Simulation summary

Q: What does MACE-MPA-0 (machine-learned potential) give for a neutral C interstitial in Hf3CN2 (space group P21/m) (24-atom cell, from the pure elements)?
A: The defect formation energy is 4.17 eV.

Q: What does DFT-PBEsol give for neutral antisite Cu on the Au sublattice in Sn2CuAuNi4 (space group No. 166) (32 atoms per supercell, pure elements as reference)?
A: The defect formation energy is -0.01 eV.

Task: estimate the DFT-PBEsol result for neutral antisite Si on the Ge sublattice (next to 2 Ge and 2 Si) in ordered Ge0.75Si0.25 (space group No. 2) (silicon-rich, 32 atoms/cell).
Answer: defect formation energy 0.04 eV

Task: estimate the DFT-PBEsol result for neutral antisite Si on the Ni sublattice in NiCoGeSi (space group No. 31) (32 atoms per supercell, pure elements as reference).
Answer: defect formation energy 1.64 eV

Task: estimate the DFT-PBE result for neutral antisite Ta on the Nb sublattice (next to 2 As and 4 P) in Nb3TaAsP3 (space group No. 25) (32 atoms per supercell, pure elements as reference).
Answer: defect formation energy 0.21 eV

Task: estimate the MACE-MPA-0+D3(BJ) (machine-learned potential) result for neutral interstitial S in 1T-HfS2 (Hf-rich chemical potentials, 27 atoms per supercell, biaxial ε_∥ = -1% in (0001)).
Answer: defect formation energy 3.94 eV

Q: What does DFT (LDA) give for neutral antisite Ge on the Te sublattice (next to 3 Sb) in Ge2SbGaTe5 (space group No. 156) (36 atoms per supercell, pure elements as reference) (remark: doubtful: it includes the strain energy of another functional's geometry)?
A: The defect formation energy is 0.94 eV.

Q: What does DFT-PBE give for a neutral Cu interstitial in PbSi5C6 (space group P3m1) (36-atom cell, from the pure elements) (remark: doubtful: it includes the strain energy of another functional's geometry)?
A: The defect formation energy is 4.68 eV.

Task: estimate the WC result for a neutral vacancy on the Zn sublattice (next to 1 Se and 3 Te) in ordered ZnSe0.5Te0.5 (space group No. 156) (+3% biaxial (0001) strain, 36-atom supercell, elemental reference states) (remark: doubtful: it includes the strain energy of another functional's geometry).
Answer: defect formation energy 2.19 eV

Task: estimate the DFT-PBEsol result for a neutral vacancy on the W sublattice in MgCu2-type W2Zr (tungsten-rich, 24 atoms/cell).
Answer: defect formation energy 4.21 eV

Q: What does DFT-PBEsol give for a neutral Zn vacancy in ZnAg3 (space group P63/mmc) (24-atom cell, Zn-rich) (remark: doubtful)?
A: The defect formation energy is 0.93 eV.

Task: estimate the DFT-PBEsol result for a neutral H vacancy in KMgH3 (space group Pm-3m) (40-atom cell, from the pure elements).
Answer: defect formation energy 1.40 eV

Q: What does PW91 give for neutral antisite Ge on the Mg sublattice (site 1 of 2) in SnMg2GeO6 (space group No. 146) (40 atoms per supercell, pure elements as reference) (remark: doubtful: it includes the strain energy of another functional's geometry)?
A: The defect formation energy is 5.16 eV.

Q: What does DFT-PBEsol give for a neutral In-on-As antisite (next to 4 In) in In2GaAlAs4 (space group R3m) (32-atom cell, from the pure elements) (remark: doubtful)?
A: The defect formation energy is 1.76 eV.

Q: What does PBE+D3(BJ) give for a neutral Ga vacancy (next to 2 P and 2 Sb) in InGa2PSb2 (space group Imm2) (30-atom cell, from the pure elements) (remark: doubtful: it includes the strain energy of another functional's geometry)?
A: The defect formation energy is 2.08 eV.

Task: estimate the PBE+D3(BJ) result for neutral antisite Mo on the W sublattice (site 2 of 2) in MoW2NbS8 (space group No. 25) (24 atoms per supercell, pure elements as reference).
Answer: defect formation energy -0.19 eV